Crystal; Symmetry; System; Functional; Surface energy per unit area [J/m²]
CuSn3Zr5; P63/mcm; (11-20) face; r2SCAN; 1.7